Computed values

r2SCAN gives a two-dimensional (2D) nanosheet of ordered MoS0.5Se0.5Te (Cm) (1-layer) (remark: doubtful: it includes the strain energy of another functional's geometry) a ΔEf of -0.5 eV/atom.

LDA predicts that N4 Sc2 Zr3 (P-3m1) (remark: doubtful: it includes the strain energy of another functional's geometry) has a ΔEf of -2.1 eV/atom.

r2SCAN+D3(BJ)-ATM predicts that ordered Ta0.375Nb0.625 (P4/mmm) (remark: doubtful: it includes the strain energy of another functional's geometry) has a ΔEf of 0.0 eV/atom.

HSE06 predicts that Au1 Bi3 Ni1 (P21/m) has a ΔEf of 0.0 eV/atom.

r2SCAN gives As2 Na1 O7 Sc1 (C2) a ΔEf of -2.2 eV/atom.

PBEsol predicts that ordered Ba0.5Sr0.5Ga3Al0.5In0.5 (Imm2) has a ΔEf of -0.4 eV/atom.

SevenNet-l3i5 (machine-learned potential) gives Ba2 O7 Si2 Zn1 (C2/c) a ΔEf of -2.7 eV/atom.

LDA gives Na4 Ni1 Pt1 Se4 (Cm) a ΔEf of -0.7 eV/atom.

PBEsol gives Y2Sc6SbAs7 (Imm2) a ΔEf of -1.4 eV/atom.

PBEsol predicts that As1 Bi1 Ce1 Li3 (C2/m) has a ΔEf of -0.8 eV/atom.

r2SCAN predicts that Cl1 Pr1 Te1 (P4/nmm) has a ΔEf of -2.3 eV/atom.

r2SCAN gives Hg1 S2 Tl4 (P-1) a ΔEf of -0.4 eV/atom.

PET-OMat-S (machine-learned potential) predicts that Mn2 Ni6 Pt1 (C2/m) has a ΔEf of -0.1 eV/atom.

HSE06 predicts that Rh2 Sr1 Zn1 (R-3m) (remark: doubtful: it includes the strain energy of another functional's geometry) has a ΔEf of -0.4 eV/atom.

rMS-RPBEl predicts that As2 Ba6 Pt1 (C2/m) (remark: doubtful: it includes the strain energy of another functional's geometry) has a ΔEf of -0.8 eV/atom.

r2SCAN+D3(BJ)-ATM gives ordered FrBr0.4I0.6 (C2/m) a ΔEf of -2.0 eV/atom.

PET-OMAD-S (machine-learned potential) gives As2 Ga5 In1 N3 P1 (Cm) a ΔEf of -0.1 eV/atom.

rVV10 predicts that Pt2 Ta1 V1 (C2/m) (remark: doubtful: it includes the strain energy of another functional's geometry) has a ΔEf of -0.5 eV/atom.

PET-OMat-S (machine-learned potential) gives Al2 Mn1 Pd1 (P4/mmm) a ΔEf of -0.6 eV/atom.

HSE06 predicts that IrRh5Co8 (C2) (remark: doubtful: it includes the strain energy of another functional's geometry) has a ΔEf of -0.1 eV/atom.

r2SCAN gives Ga4 Ni3 Sr3 (R3m) a ΔEf of -0.5 eV/atom.

PBEsol gives Cu4 Hf1 Si4 Ti2 (Imm2) a ΔEf of -0.5 eV/atom.

PBEsol gives Ba3 Ca1 Sr3 (P63/m) a ΔEf of 0.0 eV/atom.

HSE06 gives BiAlTe3 (P21/m) a ΔEf of -0.3 eV/atom.

r2SCAN gives Pd3 Sn4 (R-3m) a ΔEf of -0.4 eV/atom.

LDA predicts that ordered Sn0.25Ge0.75 (Imm2) has a ΔEf of 0.1 eV/atom.

PET-MAD-S 1.6 (machine-learned potential) predicts that Br1 Sb1 Sr2 (R-3m) has a ΔEf of -1.8 eV/atom.

r2SCAN+D3(BJ) predicts that Al1 In1 S2 Te1 (Cm) has a ΔEf of -0.8 eV/atom.

r2SCAN+D3(BJ)+SOC gives Sc6IrAg5 (Cmmm) (remark: doubtful: it includes the strain energy of another functional's geometry) a ΔEf of -0.4 eV/atom.

PET-OMat-S (machine-learned potential) predicts that MoRu4Ni3 (Pmm2) has a ΔEf of 0.1 eV/atom.

HSE06 gives Rh3 W1 (P63/mmc) (remark: doubtful: it includes the strain energy of another functional's geometry) a ΔEf of -0.4 eV/atom.

PET-OMat-S (machine-learned potential) predicts that Sr7CaNi4 (P1) has a ΔEf of -0.1 eV/atom.